Calculated properties

crystal	case	method	remark	log10 of the equilibrium fractional coverage of the molecular (non-dissociated) precursor state at 250 °C, ignoring its reactions
bare W(110)	H2 adsorbed on a full inhibitor layer of methanesulfonic acid (bound by MeSO3H → CH3SO3* + ½ H2; 6.1 per nm²), 1.48 nm² cell, gas at 10 Pa	transition-state theory on rev-vdW-DF2//r²SCAN+rVV10	r2SCAN+rVV10 missed its lab check on layers' densities and losses	-7.7
a-SiO2 (4.1 OH/nm²)	tricarbonyl(trimethylenemethane)ruthenium adsorbed on a full inhibitor layer of CF3COOH (bound by CF3COOH + OH* → C2O2F3* + H2O; 3.4 per nm²), less one molecule per cell,, surface cell area 1.45 nm², p = 10 Pa	transition-state theory on optB88-vdW//r²SCAN+rVV10	not checked against measurements; one patch of a glass that a learned potential made; the slab has a lower form; with estimated vibrations	-6.7